When the reaction Rh(C2H4)2(acac)* → Rh(C2H4)2* + acac* on Rh(211) precovered with 11.2 H per nm² (1.78 nm² cell, acac: acetylacetonate) is calculated with harmonic transition-state theory on rev-vdW-DF2 (remark: this method missed its lab check on clean surfaces' barriers; may be too fast, as any rise to the separated fragments isn't counted), the log10 of the rate constant of the forward reaction in s⁻¹ at 200 °C is 9.3, the log10 of the rate constant of the forward reaction in s⁻¹ at 300 °C is 10.1, the log10 of the rate constant of the forward reaction in s⁻¹ at 400 °C is 10.8 and the log10(reaction probability per collision from the gas) at 300 °C, site blocking by the layer ignored is 0.0.
We ran harmonic transition-state theory on r2SCAN+rVV10//rev-vdW-DF2 on the reaction Ni(dmap)2* → Ni(CH3N(CH3)CH2C(CH3)O)(dmap)* + H* on Al/Ni-terminated NiAl(110) precovered with 4.9 Al(CH3) per nm² (1.64 nm² cell, dmap: 1-dimethylamino-2-propoxide) (remark: the same calculation in rev-vdW-DF2 missed its lab check on clean surfaces' barriers; the layer rearranges into a higher form than its reference, and a lower one may exist; an adsorbed state may be short-lived; the barrier may be too high, as the path starts above the reactants' lowest state) and found that its log10 of the rate constant of the forward reaction in s⁻¹ at 200 °C is 3.2, its log10 of the rate constant of the forward reaction in s⁻¹ at 300 °C is 5.1 and its log10 of the rate constant of the forward reaction in s⁻¹ at 400 °C is 6.5.
When the reaction Ir(MeCp)(cod)* → Ir(cyclo[C(CH2)CHCHCHCH])(cod)* + H* on Ir(111) precovered with 5.6 CO per nm² (1.61 nm² cell, cod: 1,5-cyclooctadiene) is calculated with harmonic transition-state theory on r2SCAN+rVV10//rev-vdW-DF2 (remark: the same calculation in rev-vdW-DF2 missed its lab check on clean surfaces' barriers; may be too fast, as any rise to the separated fragments isn't counted), the log10 of the rate constant of the forward reaction in s⁻¹ at 200 °C is 7.4, the log10 of the rate constant of the forward reaction in s⁻¹ at 300 °C is 8.4 and the log10 of the rate constant of the forward reaction in s⁻¹ at 400 °C is 9.1.
We ran harmonic transition-state theory on rev-vdW-DF2 on the surface reaction MoF6_ads → MoF5_ads + F_ads on Mo(321) with 10.8 × 10¹⁴ cm⁻² of preadsorbed F (slab area 1.11 × 10⁻¹⁴ cm² per cell) (remark: this method missed its lab check on clean surfaces' barriers; it may split as it lands; may be too fast, as any rise to the separated fragments isn't counted) and found that its log10 of the rate constant of the forward reaction in s⁻¹ at 200 °C is 9.9, its log10 of the rate constant of the forward reaction in s⁻¹ at 300 °C is 10.3 and its log10 of the rate constant of the forward reaction in s⁻¹ at 400 °C is 10.6.
We ran harmonic transition-state theory on rev-vdW-DF2 on the reaction Ru(CH2CHCHCH2)(PhEt)* → Ru(PhEt)* + CH2CHCHCH2* on Ru(10-15) precovered with 11.8 H per nm² (1.69 nm² cell, PhEt: ethylbenzene) (remark: this method missed its lab check on clean surfaces' barriers; an adsorbate's ring lies on the surface, and has nearly left its metal; may be too fast, as any rise to the separated fragments isn't counted) and found that its log10 of the rate constant of the forward reaction in s⁻¹ at 200 °C is 8.1, its log10 of the rate constant of the forward reaction in s⁻¹ at 300 °C is 9.0 and its log10 of the rate constant of the forward reaction in s⁻¹ at 400 °C is 9.6.
When the reaction MoH(Cp)* → Mo(Cp)* + H* on Mo/Si-terminated tetragonal MoSi2(110) is calculated with harmonic transition-state theory on RPBE//rev-vdW-DF2, the log10 of the rate constant of the forward reaction in s⁻¹ at 200 °C is 7.6, the log10 of the rate constant of the forward reaction in s⁻¹ at 300 °C is 8.8, the log10 of the rate constant of the forward reaction in s⁻¹ at 400 °C is 9.6 and the base-10 logarithm of the per-site reverse rate constant in s⁻¹ at 300 °C and unit coverages is 12.7.
When adsorbed SiH2I2 → adsorbed SiHI2 + adsorbed H on Ni/Si-terminated NiSi(111) bearing 0.6 iPr-dad ligands per nm² (1.54 nm² cell, iPr-dad: 1,4-diisopropyl-1,4-diazabutadiene) is calculated with harmonic transition-state theory on r2SCAN+rVV10//rev-vdW-DF2 (remark: the same calculation in rev-vdW-DF2 missed its lab check on clean surfaces' barriers; an adsorbed state may be short-lived; a lower path, on which other bonds change too, may exist; further bonds break past the saddle), the log10 of the rate constant of the forward reaction in s⁻¹ at 200 °C is -0.7, the log10 of the rate constant of the forward reaction in s⁻¹ at 300 °C is 1.7 and the log10 of the rate constant of the forward reaction in s⁻¹ at 400 °C is 3.4.
We ran harmonic transition-state theory on RPBE//rev-vdW-DF2 on Al(C2H5)(acac)* decomposition to Al(C2H5)* and acac* over Al/Ru-terminated RuAl(110) (acac: acetylacetonate) (remark: DFT didn't follow the whole path) and found that its log10 of the rate constant of the forward reaction in s⁻¹ at 200 °C is 5.3, its log10 of the rate constant of the forward reaction in s⁻¹ at 300 °C is 6.9, its log10 of the rate constant of the forward reaction in s⁻¹ at 400 °C is 8.0 and its base-10 logarithm of the per-site reverse rate constant in s⁻¹ at 300 °C and unit coverages is 8.8.
When the reaction Ta((CH3)3CN)(HN(CH3)2)(N(CH3)2)2(NH)* → Ta((CH3)3CN)(N(CH3)2)2(NH)* + HN(CH3)2* on N-terminated ε-TaN(10-11) is calculated with harmonic transition-state theory on RPBE//rev-vdW-DF2 (remark: only an estimate, as no saddle converged), the log10 of the rate constant of the forward reaction in s⁻¹ at 200 °C is 8.0, the log10 of the rate constant of the forward reaction in s⁻¹ at 300 °C is 8.9, the log10 of the rate constant of the forward reaction in s⁻¹ at 400 °C is 9.5 and the base-10 logarithm of the per-site reverse rate constant in s⁻¹ at 300 °C and unit coverages is -11.3.
We ran harmonic transition-state theory on r2SCAN+rVV10//rev-vdW-DF2 on the reaction SiI* → I* + Si* on Si/Ti-terminated C54-TiSi2(131) (axes a < b < c) (remark: the same calculation in rev-vdW-DF2 missed its lab check on barriers; no saddle was found on the path) and found that its log10 of the rate constant of the forward reaction in s⁻¹ at 200 °C is 13.0, its log10 of the rate constant of the forward reaction in s⁻¹ at 300 °C is 13.1, its log10 of the rate constant of the forward reaction in s⁻¹ at 400 °C is 13.1 and its base-10 logarithm of the per-site reverse rate constant in s⁻¹ at 300 °C and unit coverages is 8.5.
When the reaction Cu(P(CH3)3)(acac)* → Cu(acac)* + P(CH3)3* on Al-terminated θ-CuAl2(001) precovered with 5.5 CH3 per nm² (1.83 nm² cell, acac: acetylacetonate) is calculated with harmonic transition-state theory on RPBE//rev-vdW-DF2 (remark: the surface itself rearranges; the layer rearranges into a higher form than its reference, and a lower one may exist; it may split as it lands; the saddle has no imaginary mode on a rigid slab; may be too fast, as any rise to the separated fragments isn't counted; further bonds break past the saddle; the reactant is unbound in this method, so this means little), the log10 of the rate constant of the forward reaction in s⁻¹ at 200 °C is -10.3, the log10 of the rate constant of the forward reaction in s⁻¹ at 300 °C is -6.5 and the log10 of the rate constant of the forward reaction in s⁻¹ at 400 °C is -3.8.
We ran harmonic transition-state theory on optB88-vdW//rev-vdW-DF2 on the reaction HfH(cyclo[CCHCHCHCH])Cp(NH)Cl* → HfH(cyclo[CCHCHCHCH])CpCl* + NH* on Hf/N-terminated HfN(100) (remark: the same calculation in rev-vdW-DF2 missed its lab check on barriers; the barrier may be too low, as DFT didn't follow the whole path) and found that its log10 of the rate constant of the forward reaction in s⁻¹ at 200 °C is -9.1, its log10 of the rate constant of the forward reaction in s⁻¹ at 300 °C is -5.3, its log10 of the rate constant of the forward reaction in s⁻¹ at 400 °C is -2.6 and its base-10 logarithm of the per-site reverse rate constant in s⁻¹ at 300 °C and unit coverages is 6.1.